(111) slab in vacuum with 5 cation layers cleaved from bulk cubic ZrO$_{2}$ (space group P-43m), each surface carrying 1 added HF per 45 Å² / r2SCAN+rVV10 (remark: not checked against measurements) / energy of the parent bulk crystal relative to the bulk monoclinic (P21/c) phase 88.4 meV per cation